Simulation summary

rhombohedral BiSbTe₂S (R3m, rhombohedral), 300 K
functional: r²SCAN+rVV10
frequency below which heat is carried (50%): 29 cm-1
frequency below which heat is carried (90%): 109 cm-1